DFT results

HSE06 hybrid DFT predicts that Cu2CdGeTe4 in I-4 has a calculated minimum direct energy gap of 0.551 eV. DD-r2SCANH predicts that monoclinic Bi2Si2O7 in C2/m, no. 12 ((001) biaxial strain, ε = -0.5%) has a calculated minimum direct energy gap of 4.432 eV. r2SCAN meta-GGA gives PtRuF6 in P312 an enthalpy of formation of -1.55 eV/atom. DFT (PBEsol) gives CdGeTeO6 in P312 a calculated band-gap energy of 1.83 eV. HSE06 hybrid DFT predicts that monoclinic Y2Zr2Se7 in C2/m, no. 12 has an enthalpy of formation of -1.66 eV/atom. DFT (PBEsol) gives tetragonal CaNi2Al in P4/mmm, no. 123 an elastic stiffness c33 of 147.1 GPa, an elastic stiffness c44 of 45.24 GPa and a Voigt-Reuss-Hill Poisson ratio ν_VRH of 0.325. LAK gives YGe2TaO8 in I-4m2 (+3% uniaxial strain along [001]) an average volume per atom of 12.3 Å3/atom. r2SCAN meta-GGA predicts that monoclinic IrPt2PdSi4 in Pm, no. 6 ((010) biaxial strain, ε = +2%) has an average volume per atom of 15.0 Å3/atom. r2SCAN+D4 predicts that triclinic C20H28Se4 in P-1, no. 2 has a calculated minimum direct energy gap of 1.207 eV. DFT-LDA gives monoclinic MgHg2S3 in Cm, no. 8 (Cm ordering) (remark: doubtful: it includes the strain energy of another functional's geometry) a relative energy E_rel (reference: Cc ordering) of 1.273 meV atom⁻¹. DFT (PBEsol) predicts that monoclinic Hf2ZrSiO8 in Pm, no. 6 has an effective mass of electrons of 1.15 m_0. PET-OMat-S (machine-learned potential) gives cubic CdCu4In in F-43m, no. 216 a lowest zone-centre optic mode frequency (negative when imaginary) of 75.80 cm-1. PBEsol+DMFT gives trigonal Ti6Al2O in P-3m1, no. 164 (under 6 GPa pressure) a largest long-lived d-shell local moment in the paramagnetic state of 0.201 Bohr magnetons, a max. d-shell μ_inst of 1.646 Bohr magnetons and a quasiparticle mass renormalisation of 1.262. PET-OMAD-S (machine-learned potential) predicts that orthorhombic Ta3W3Ti2 in Immm, no. 71 (under 16 GPa pressure) has an average volume per atom of 15.3 Å3/atom. r2SCAN+rVV10 predicts that Pd3SeS5 in R3 has an average DOS within approximately ±0.2 eV of the Fermi level of 0.290 states/eV per atom. PBEsol+SOC predicts that trigonal AcAuTeO6 in P312, no. 149 (at the lattice parameters of AcCuTeO6) (remark: doubtful: a missing or small moment may come from starting with too little spin, or none) has an average DOS within approximately ±0.2 eV of the Fermi level of 0.903 states/eV per atom. DFT (PBEsol) gives ferroelectric LiTaO3 in R3c (-1% uniaxial strain along [1-100]) a strain energy of 0.774 meV atom⁻¹ and a stress along the uniaxial loading direction (positive for tension) of -2.077 GPa. PET-OMat-S (machine-learned potential) gives tetragonal Co8Ge in I4/mmm, no. 139 (remark: without LO-TO splitting) a maximum zone-center phonon frequency (no LO-TO splitting) of 259 cm-1. SevenNet-0 (machine-learned potential) predicts that tetragonal HfMn2Al5 in I4/mmm, no. 139 has a shear modulus (VRH average) of 38.12 GPa, a polycrystalline Young's modulus (Hill) of 101.4 GPa, a maximum zone-centre vibrational frequency of the computational cell of 334.1 cm-1, a Voigt-Reuss-Hill Poisson ratio ν_VRH of 0.330, a longitudinal sound speed in the polycrystalline material of 5.091 km s⁻¹ and an aggregate shear-wave velocity V_S of 2.564 km s⁻¹. r2SCAN meta-GGA predicts that rhombohedral La2PdCuO6 in R-3, no. 148 ((0001) biaxial strain, ε = +3%) has an average DOS within approximately ±0.2 eV of the Fermi level of 0.454 states/eV per atom, a strain energy of 18.32 meV atom⁻¹ and an average in-plane stress (σ_xx + σ_yy)/2 (tensile > 0) of 8.051 GPa. r2SCAN+D3(BJ) predicts that monoclinic C5H5ClIAs in P21/m, no. 11 has an average volume per atom of 16.7 Å3/atom. r2SCAN meta-GGA gives L12 Pt3Al ((110) biaxial strain, ε = +1.6%) an average DOS within approximately ±0.2 eV of the Fermi level of 0.667 states/eV per atom, an average Fermi velocity of 3.958 10⁵ m/s, a strain energy of 9.835 meV atom⁻¹ and an average in-plane stress (σ_xx + σ_yy)/2 (tensile > 0) of 6.433 GPa. HSE06 hybrid DFT gives Zr3V2C3N2 in I4/mmm an average volume per atom of 11.0 Å3/atom. TM predicts that orthorhombic TiCu3Al8 in C222, no. 21 (under 6 GPa pressure) has an average DOS within approximately ±0.4 eV of the Fermi level of 0.388 states/eV per atom.